We ran r²SCAN on HSE06 geometries on the complex formed by substitutional zinc on the aluminum site and substitutional calcium on the aluminum site in wurtzite AlN (charge +1, spin 3/2, about Cs symmetry, nucleus: Al with 4 N at 1.85 to 1.95 Å, 1.95 Å from the atom with the most spin, mean of 2 alike) (remark: a state with opposed spins is lower; the ground state is unsure; the isotropic part lacks core polarization) and found that its a_iso(²⁷Al) is -7.21 MHz and its axial part b of the aluminum-27 hyperfine interaction (A∥ = A_iso + 2b) is 0.21 MHz.

When Ca on Al's site next to interstitial H in α-Al2O3 (R-3c) (charge +1, spin 1/2, about C1 symmetry, nucleus: Al with 6 O at 1.79 to 2.03 Å, 2.01 Å from the atom with the most spin) is calculated with PBEsol on HSE06 geometries (remark: the isotropic part lacks core polarization), the a_iso(²⁷Al) is -11.5 MHz and the axial part b of the aluminum-27 hyperfine interaction (A∥ = A_iso + 2b) is 0.67 MHz.